Simulation summary

SrLaY2Co (P2/m, No. 10), Zr_La defect, 1 in 6 / r²SCAN / substitution energy 0.5 eV
MgLa3Pt2AuIn2 (Amm2, No. 38), Hg_In defect, 1 in 8 / r2SCAN+D3(BJ)-ATM (remark: doubtful: it includes the strain energy of another functional's geometry) / substitution energy 0.2 eV
La5InTe4 (I4/m), P substituting for Te, 1 in 16 / r²SCAN / substitution energy 0.1 eV
Ga4AsSb3 (P-4m2), Si substituting for Ga (next to 2 As and 2 Sb), 1 in 16 / GGA-PBEsol (remark: doubtful) / substitution energy 1.0 eV
Ba2ScAsO6 (Fm-3m, No. 225), N_O defect, 1 in 24 / r²SCAN / substitution energy 5.3 eV
chalcopyrite zinc silicon arsenide, B at the Zn position, 1 out of 8 / vdW-DF (remark: doubtful: it includes the strain energy of another functional's geometry) / substitution energy 2.4 eV
tetragonal SrTiO3 (I4/mcm), F substituting for O (6-fold site), 1 in 24 / GGA-PBEsol / substitution energy -0.5 eV
4H-ZnS (P63mc), Sn substituting for S (site 1 of 2), 1 in 16 / PET-OMat-S (machine-learned potential) / substitution energy 4.1 eV
Ca2TeF2 (I4/mmm, No. 139), La_Ca defect, 1 in 10 / rMS-RPBEl (remark: doubtful: it includes the strain energy of another functional's geometry) / substitution energy 0.8 eV
Ni2AlO4 (I4_1/amd, No. 141), Si_Al defect, 1 in 4 / mBEEF (remark: doubtful: it includes the strain energy of another functional's geometry) / substitution energy -0.5 eV
ZrP2S6 (P4_2/m, No. 84), C_P defect, 1 in 8 / r²SCAN / substitution energy 2.8 eV
In7GaAs8 (I-4m2, No. 119), Al_In defect (site 3 of 3), 1 in 14 / SevenNet-l3i5 (machine-learned potential) / substitution energy -0.6 eV
Si-III, Ni_Si defect, 1 in 64 / GAM / substitution energy 1.0 eV
Cu4GaP10 (R3m, No. 160), Ag_Cu defect (6-fold site), 1 in 8 / r2SCAN+rVV10 (remark: doubtful: it includes the strain energy of another functional's geometry) / substitution energy 0.2 eV
Fr3TeSe (P3, No. 143), I_Se defect, 1 in 6 / r²SCAN (remark: doubtful: a missing or small moment may come from starting with too little spin, or none) / substitution energy -0.1 eV
CaMgPd2Si2 (P-3m1, No. 164), Au_Pd defect, 1 in 18 / MACE-MPA-0 (machine-learned potential) / substitution energy 0.4 eV
GaAlO3 (Cm), N substituting for O (site 1 of 9), 1 in 27 / HSE (remark: doubtful: it includes the strain energy of another functional's geometry) / substitution energy 4.8 eV
BaZnP2O7 (P-1, No. 2), Rb_Ba defect, 1 in 4 / GGA-PBEsol / substitution energy 5.3 eV
Sn2Si3 (Cm, No. 8), As_Sn defect (site 1 of 4), 1 in 12 / GGA-PBEsol / substitution energy 0.4 eV
cubic TiS2 (Fd-3m), Ca substituting for Ti, 1 in 16 / rMS-RPBEl (remark: doubtful: it includes the strain energy of another functional's geometry) / substitution energy 1.6 eV
chalcopyrite ZnSiP2, Mn_Si defect, 1 in 10 / HSE (remark: doubtful: it includes the strain energy of another functional's geometry) / substitution energy 1.9 eV
CdSiP2 (I-42d), Cr substituting for Cd, 1 in 10 / MACE-MPA-0+D3(BJ) (machine-learned potential) / substitution energy 0.7 eV
YPd5Ga (P4/mmm), Cd substituting for Ga, 1 in 4 / r2SCAN+SOC / substitution energy 1.9 eV
HfAuIn (Cmcm), Cu substituting for Au, 1 in 10 / SOGGA11 (remark: doubtful: it includes the strain energy of another functional's geometry) / substitution energy 0.9 eV
In5Ga3Se8 (Pm, No. 6), Sb_Se defect (site 8 of 8), 1 in 16 / rVV10 / substitution energy 1.9 eV
MnB2 (P6/mmm, No. 191), N_B defect, 1 in 16 / PET-OMat-S (machine-learned potential) / substitution energy 2.0 eV
Rb2MgZn2Se4 (C2/m, No. 12), Ca_Mg defect, 1 in 4 / PBEsol+D3 (remark: doubtful: it includes the strain energy of another functional's geometry) / substitution energy -1.6 eV
Hf8C3N2 (C2/m, No. 12), Se_C defect (site 2 of 2), 1 in 6 / GGA-PBEsol / substitution energy 2.6 eV
In4NAs3 (P-4m2, No. 115), C_N defect, 1 in 4 / rev-vdW-DF2 (remark: doubtful: it includes the strain energy of another functional's geometry) / substitution energy 2.2 eV
Ta2Si (I4/mcm, No. 140), Cd_Si defect, 1 in 8 / r²SCAN / substitution energy 3.7 eV
Ti3Sn (Pm-3m), Cd substituting for Sn, 1 in 8 / GGA-PBEsol / substitution energy 1.1 eV
rhombohedral NaN3, C_N defect (4-fold site), 1 in 39 / SevenNet-0 (machine-learned potential) / substitution energy 2.4 eV